- MgSnSb [P2₁/m]: r2SCAN+rVV10 resistivity times mean free path along worst axis 97.8 ×10⁻¹⁶ Ω m²